1. amorphous phase of InGaZnO₄ (270 K/ps quench), Zn atom (bonded to 3 O; to 4 O without the defect; 2.33 Å from the defect) at an O vacancy (charge +2; the missing O was bonded to 1 In, 1 Ga and 2 Zn; nearest metals Zn at 1.6 Å, In at 2.3 Å, Zn at 2.3 Å, Ga at 2.7 Å and In at 3.4 Å): LAK on r2SCAN geometries (remark: such values missed their lab check; a learned potential made the glass) ⁶⁷Zn quadrupole coupling constant (C_Q) 56.4 MHz